Simulation summary

## SiO₂(101) (α-cristobalite, single SiOH: 4.9 nm⁻²), O atom (in a molecule with no bond to the surface; bonded to C and Ni; one of 4 alike) of intact adsorbed Ni(acac)2, coverage = 0.61/nm2
r²SCAN+rVV10 results
bond length O-C: 1.27 Å
bond length O-Ni: 1.82 Å
height above the adsorbate-free surface's top heavy atom: 1.7 Å

## uncovered (111) face of Y₂O₃ in its bixbyite form, O atom (bonded to C, and to Y of the surface) of intact adsorbed HCOOH, coverage = 0.52/nm2
r²SCAN+rVV10 results
remark: at best metastable, as a reacted form is lower
bond length O-C: 1.31 Å
bond length O-Y (to the surface): 2.27 Å
height above the adsorbate-free surface's top heavy atom: 1.1 Å

## bare Cu(111), O atom (bonded to C and Sn, and to 2 Cu of the surface) of intact adsorbed Sn(OMe)4, coverage 1.14 per nm²
r²SCAN+rVV10 results
remark: partly dissociated, with a bond stretched by over 18%
bond length O-C: 1.43 Å
bond length O-Sn: 2.33 Å
shortest bond length O-Cu (to the surface): 2.08 Å
longest bond length O-Cu (to the surface): 2.16 Å
height above the adsorbate-free surface's top heavy atom: 1.8 Å

## clean CoSi₂(111) with the surface stacking sequence Si/Co/Si, O atom (bonded to C and Ti, and to Si of the surface; one of 3 alike) of intact adsorbed Ti(OMe)4, coverage = 0.91/nm2
r²SCAN+rVV10 results
bond length O-C: 1.44 Å
bond length O-Ti: 1.96 Å
bond length O-Si (to the surface): 1.78 Å
height above the adsorbate-free surface's top heavy atom: 1.7 Å